DFT results

Task: estimate the DFT-r2SCAN result for Co4Ga3Ge [R-3m].
Answer: shear modulus μ 82 GPa and Young's modulus 215 GPa

Task: estimate the r²SCAN+rVV10 result for CuHg2BS4 [I-42m].
Answer: shear modulus μ 18 GPa and Young's modulus 50 GPa

Q: What does DFT-r2SCAN give for Zr6Ni7Al16 [Fm-3m]?
A: The shear modulus μ is 101 GPa and the Young's modulus is 245 GPa.

Task: estimate the r²SCAN+rVV10 result for Li2PdSn [F-43m].
Answer: shear modulus μ 32 GPa and Young's modulus 84 GPa